First-principles data

formula; symmetry; method; result
tetragonal InLa₆Sb; P4/mmm; DFT-r2SCAN; "number of 5p electrons per indium atom in filled states 2.2; centroid of the occupied In 5p PDOS (EF = 0) -1.18 eV; number of 5s electrons per antimony atom in filled states 1.5; centroid of the occupied Sb 5s PDOS (EF = 0) -9.45 eV; number of 5p electrons per antimony atom in filled states 3.5; centroid of the occupied Sb 5p PDOS (EF = 0) -2.86 eV"
monoclinic AgAu₂Br₃Cs₆; C2/m; r²SCAN+rVV10; "number of 4p electrons per bromine atom in filled states 5.8; band center ε_4p − E_VBM of occupied Br states -2.59 eV"
hexagonal Ca₃Ge₂In₃Ir; P-62m; DFT-r2SCAN; "number of 5d electrons per iridium atom in filled states 8.3; centroid of the occupied Ir 5d PDOS (EF = 0) -1.88 eV; number of 5s electrons per indium atom in filled states 1.2; centroid of the occupied In 5s PDOS (EF = 0) -5.73 eV; number of 5p electrons per indium atom in filled states 2.3; centroid of the occupied In 5p PDOS (EF = 0) -2.98 eV"
orthorhombic CoRh₅; Pmmm; DFT-r2SCAN; "number of 3d electrons per cobalt atom in filled states 7.6; centroid of the occupied Co 3d PDOS (EF = 0) -2.83 eV; number of 4d electrons per rhodium atom in filled states 8.2; centroid of the occupied Rh 4d PDOS (EF = 0) -3.09 eV"
orthorhombic Sc₅Ti; Cmmm; DFT-r2SCAN; "number of 3d electrons per scandium atom in filled states 1.9; centroid of the occupied Sc 3d PDOS (EF = 0) -1.01 eV; number of 3d electrons per titanium atom in filled states 2.8; centroid of the occupied Ti 3d PDOS (EF = 0) -1.06 eV"
monoclinic Cs₇Fe₂O₈; P2₁/c; r²SCAN+U; "number of 5p electrons per cesium atom in filled states 5.9; band center ε_5p − E_VBM of occupied Cs states -8.57 eV; number of 3d electrons per iron atom in filled states 5.8; band center ε_3d − E_VBM of occupied Fe states -5.08 eV; number of 2p electrons per oxygen atom in filled states 5.1; band center ε_2p − E_VBM of occupied O states -2.45 eV"
Rb2BaP2O6; C2/m; DFT-r2SCAN; "number of 2p electrons per oxygen atom in filled states 5.1; band center ε_2p − E_VBM of occupied O states -2.64 eV"
triclinic ClF₆Rb₂W; P1; r²SCAN+U; "number of 2p electrons per fluorine atom in filled states 5.5; band center ε_2p − E_VBM of occupied F states -5.02 eV"
K3Mg2H7; I4/mmm; DFT-r2SCAN; "number of 3p electrons per potassium atom in filled states 6.0; band center ε_3p − E_VBM of occupied K states -12.87 eV; number of 1s electrons per hydrogen atom in filled states 1.6; band center ε_1s − E_VBM of occupied H states -1.54 eV"
Ni3Pd3Pt2; Immm; DFT-r2SCAN; "number of 3d electrons per nickel atom in filled states 8.7; centroid of the occupied Ni 3d PDOS (EF = 0) -2.06 eV; number of 4d electrons per palladium atom in filled states 9.3; centroid of the occupied Pd 4d PDOS (EF = 0) -3.18 eV; number of 5d electrons per platinum atom in filled states 9.0; centroid of the occupied Pt 5d PDOS (EF = 0) -3.47 eV"
hexagonal Ca₃In₃IrSn₂; P-62m; DFT-r2SCAN; "number of 5d electrons per iridium atom in filled states 8.3; centroid of the occupied Ir 5d PDOS (EF = 0) -1.82 eV; number of 5s electrons per indium atom in filled states 1.2; centroid of the occupied In 5s PDOS (EF = 0) -5.66 eV; number of 5p electrons per indium atom in filled states 2.3; centroid of the occupied In 5p PDOS (EF = 0) -2.88 eV"
tetragonal GaSiTe₄; I-4; r²SCAN+rVV10; "number of 4s electrons per gallium atom in filled states 1.2; centroid of the occupied Ga 4s PDOS (EF = 0) -7.01 eV; number of 4p electrons per gallium atom in filled states 2.0; number of 3p electrons per silicon atom in filled states 2.5; number of 5s electrons per tellurium atom in filled states 1.8; centroid of the occupied Te 5s PDOS (EF = 0) -10.76 eV"
monoclinic O₄Rb₃Tl₂; C2/c; DFT-r2SCAN; "number of 4p electrons per rubidium atom in filled states 5.9; centroid of the occupied Rb 4p PDOS (EF = 0) -12.01 eV; number of 6s electrons per thallium atom in filled states 1.1; centroid of the occupied Tl 6s PDOS (EF = 0) -6.46 eV; number of 6p electrons per thallium atom in filled states 0.8; centroid of the occupied Tl 6p PDOS (EF = 0) -3.76 eV"
monoclinic At₅SbSr₄; C2/m; r²SCAN+rVV10; "number of 5s electrons per antimony atom in filled states 1.8; band center ε_5s − E_VBM of occupied Sb states -7.65 eV; number of 5p electrons per antimony atom in filled states 5.0; band center ε_5p − E_VBM of occupied Sb states -0.65 eV; number of 6p electrons per astatine atom in filled states 5.7; band center ε_6p − E_VBM of occupied At states -2.66 eV"
ScTaCoRu; P4mm; DFT-r2SCAN; "number of 3d electrons per scandium atom in filled states 1.9; centroid of the occupied Sc 3d PDOS (EF = 0) -2.10 eV; number of 5d electrons per tantalum atom in filled states 3.9; centroid of the occupied Ta 5d PDOS (EF = 0) -3.13 eV; number of 3d electrons per cobalt atom in filled states 7.8; centroid of the occupied Co 3d PDOS (EF = 0) -2.43 eV"
monoclinic FH₄LiNO₃P; P2₁/c; r²SCAN+rVV10; "number of 3p electrons per phosphorus atom in filled states 1.1; band center ε_3p − E_VBM of occupied P states -4.45 eV; number of 2p electrons per oxygen atom in filled states 5.1; band center ε_2p − E_VBM of occupied O states -2.06 eV; number of 2p electrons per nitrogen atom in filled states 4.2; band center ε_2p − E_VBM of occupied N states -6.68 eV"
orthorhombic CV₃; Pnma; DFT-r2SCAN; "number of 3d electrons per vanadium atom in filled states 3.9; centroid of the occupied V 3d PDOS (EF = 0) -1.94 eV; number of 2p electrons per carbon atom in filled states 3.5; centroid of the occupied C 2p PDOS (EF = 0) -4.39 eV"
monoclinic Ba₄CuPd₂; Cm; DFT-r2SCAN; "number of 5p electrons per barium atom in filled states 6.0; centroid of the occupied Ba 5p PDOS (EF = 0) -14.22 eV; number of 4d electrons per palladium atom in filled states 9.7; centroid of the occupied Pd 4d PDOS (EF = 0) -2.72 eV; number of 3d electrons per copper atom in filled states 9.9; centroid of the occupied Cu 3d PDOS (EF = 0) -2.71 eV"
monoclinic C₁₀H₁₀Br₄MnN₂; C2/c; r²SCAN+rVV10; "number of 2p electrons per nitrogen atom in filled states 2.9; band center ε_2p − E_VBM of occupied N states -7.79 eV; number of 1s electrons per hydrogen atom in filled states 0.6; band center ε_1s − E_VBM of occupied H states -7.49 eV; number of 3d electrons per manganese atom in filled states 5.3; band center ε_3d − E_VBM of occupied Mn states -2.12 eV"
monoclinic C₈H₈CuN₁₄O₄; P2₁/c; r²SCAN+rVV10; "number of 2p electrons per nitrogen atom in filled states 3.3; band center ε_2p − E_VBM of occupied N states -4.65 eV; number of 1s electrons per hydrogen atom in filled states 0.6; band center ε_1s − E_VBM of occupied H states -7.50 eV"
monoclinic O₄SbY; C2/c; DFT-r2SCAN; "number of 4d electrons per yttrium atom in filled states 1.1; band center ε_4d − E_VBM of occupied Y states -2.58 eV; number of 5s electrons per antimony atom in filled states 0.7; band center ε_5s − E_VBM of occupied Sb states -7.71 eV; number of 5p electrons per antimony atom in filled states 1.1; band center ε_5p − E_VBM of occupied Sb states -4.41 eV"
cubic perovskite AlNdO₃; Pm-3m; DFT-r2SCAN; "number of 5d electrons per neodymium atom in filled states 1.2; band center ε_5d − E_VBM of occupied Nd states -2.98 eV; number of 3p electrons per aluminum atom in filled states 0.6; band center ε_3p − E_VBM of occupied Al states -4.34 eV; number of 2p electrons per oxygen atom in filled states 5.1; band center ε_2p − E_VBM of occupied O states -2.56 eV"
tetragonal MgNi₁₄Ti; P4/mmm; DFT-r2SCAN; "number of 3d electrons per titanium atom in filled states 3.0; centroid of the occupied Ti 3d PDOS (EF = 0) -2.73 eV; number of 3d electrons per nickel atom in filled states 8.8; centroid of the occupied Ni 3d PDOS (EF = 0) -2.23 eV"
cubic AlRu₂Sn; Fm-3m; DFT-r2SCAN; "number of 4d electrons per ruthenium atom in filled states 7.7; centroid of the occupied Ru 4d PDOS (EF = 0) -2.10 eV; number of 3p electrons per aluminum atom in filled states 2.0; centroid of the occupied Al 3p PDOS (EF = 0) -4.00 eV; number of 5s electrons per tin atom in filled states 1.1; centroid of the occupied Sn 5s PDOS (EF = 0) -8.78 eV"